Simulation summary

| compound | space group | case | theory | remark | E − E(most stable step site) [eV] |
|---|---|---|---|---|---|
| cobalt | #225 | adsorbed O* on the (111) facet, O in an hcp site at the close-packed B-type step (triangular microfacet) of unreconstructed vicinal (332), coordinated to 1 step-edge Co and 2 terrace Co, terrace width 11.3 Å, one O per 7.3 Å of step | PBEsol | not checked against measurements; on a coarse k-mesh; may be a saddle | 0.31 |